First-principles data

Compound & Symmetry & Theory & Result & observed \\
\hline
Al$_4$Te$_2$SeS & P3m1, #156 & MACE-MPA-0+D3(BJ) (machine-learned potential) & G$_H$ 16.91 GPa; VRH-averaged elastic modulus E 42.90 GPa; C11 69.94 GPa; C12 25.49 GPa; C13 16.74 GPa; C33 36.82 GPa & - \\
SnHfO$_4$ & Cmmm, #65 & GGA-PBEsol & G$_H$ 96.16 GPa; VRH-averaged elastic modulus E 249.8 GPa & - \\
Ta4RuAl11 & C222 & MACE-MPA-0 (machine-learned potential) & G$_H$ 88.49 GPa; VRH-averaged elastic modulus E 226.9 GPa & - \\
PtS$_2$ & P$\bar{3}$m1, #164 & PBE+D3(BJ) & G$_H$ 50.38 GPa; VRH-averaged elastic modulus E 119.4 GPa; C11 230.4 GPa; C12 64.73 GPa; C13 32.96 GPa; C33 42.27 GPa & - \\
Ge$_3$N$_4$ & I$\bar{4}$3d, #220 & GGA-PBE & G$_H$ 100.2 GPa; VRH-averaged elastic modulus E 253.4 GPa; C11 255.4 GPa; C12 140.7 GPa; C44 145.7 GPa & Ge3N4 (γ, spinel, Fd-3m): shear modulus = 141 GPa (nanoindentation) \\
TiMo$_3$ & R$\bar{3}$m, #166 & MACE-MPA-0 (machine-learned potential) & G$_H$ 85.04 GPa; VRH-averaged elastic modulus E 229.0 GPa; C11 362.6 GPa; C12 192.4 GPa; C13 199.5 GPa; C33 332.0 GPa & - \\
Be$_5$CdO$_6$ & Cm, #8 & MACE-MPA-0 (machine-learned potential) & G$_H$ 46.19 GPa; VRH-averaged elastic modulus E 122.4 GPa & - \\
CsLaAl2Ge2 & Pmm2 & SevenNet-0 (machine-learned potential) & G$_H$ 13.62 GPa; VRH-averaged elastic modulus E 36.32 GPa & - \\
NaLiIn$_2$Se$_4$ & C222$_1$, #20 & PET-OMat-S (machine-learned potential) & G$_H$ 7.69 GPa; VRH-averaged elastic modulus E 20.91 GPa; Poisson's ratio (Voigt–Reuss–Hill average) 0.359; longitudinal sound speed in the polycrystalline material 3.005 km/s; transverse elastic wave velocity in the polycrystal 1.408 km/s; Debye temperature from elastic wave velocities 150.5 K & - \\
InGa$_2$AlSb$_4$ & Pmm2, #25 & PET-OMAD-S (machine-learned potential) & G$_H$ 24.24 GPa; VRH-averaged elastic modulus E 61.98 GPa; Poisson's ratio (Voigt–Reuss–Hill average) 0.278; empirically estimated Vickers hardness 3.660 GPa; longitudinal sound speed in the polycrystalline material 3.861 km/s; transverse elastic wave velocity in the polycrystal 2.140 km/s & - \\
rock-salt CdO & - & GGA-PBEsol & G$_H$ 48.26 GPa; VRH-averaged elastic modulus E 130.4 GPa; C11 214.7 GPa; C12 111.8 GPa; C44 46.26 GPa; Poisson's ratio (Voigt–Reuss–Hill average) 0.351 & - \\
MnCo$_5$Pd$_2$ & P3m1, #156 & MACE-MPA-0 (machine-learned potential) & G$_H$ 62.08 GPa; VRH-averaged elastic modulus E 164.5 GPa; C11 250.2 GPa; C12 115.5 GPa; C13 95.71 GPa; C33 294.5 GPa & - \\
W$_3$Co$_3$GeSi$_2$ & P$\bar{6}$2m, #189 & SevenNet-0 (machine-learned potential) & G$_H$ 47.06 GPa; VRH-averaged elastic modulus E 132.3 GPa; C11 299.2 GPa; C12 209.8 GPa; C13 204.7 GPa; C33 275.1 GPa & - \\
NbGe$_2$ & Pnma, #62 & MACE-MPA-0 (machine-learned potential) & G$_H$ 96.47 GPa; VRH-averaged elastic modulus E 241.6 GPa & - \\
Mn6FeCu & Pm-3 & PET-OMat-S (machine-learned potential) & G$_H$ 87.16 GPa; VRH-averaged elastic modulus E 210.2 GPa; C11 285.5 GPa; C12 35.70 GPa; C44 68.28 GPa; Poisson's ratio (Voigt–Reuss–Hill average) 0.206 & - \\
CsCl-type RbI & Pm$\bar{3}$m, #221 & PET-OMAD-S (machine-learned potential) & G$_H$ 7.09 GPa; VRH-averaged elastic modulus E 18.02 GPa; C11 27.74 GPa; C12 5.70 GPa; C44 5.24 GPa; Poisson's ratio (Voigt–Reuss–Hill average) 0.270 & RbI (NaCl structure, Fm-3m): Young's modulus = 13.04 GPa (polycrystal, 298 K, Voigt-Reuss-Hill average of single-crystal constants, from single-crystal elastic constants), Poisson's ratio = 0.304 (polycrystal, 298 K, Voigt-Reuss-Hill average of single-crystal constants, from single-crystal elastic constants); RbI (rock salt, Fm-3m): shear modulus = 4.99 GPa (295 K, Hill average of measured single-crystal constants, ultrasonic pulse) \\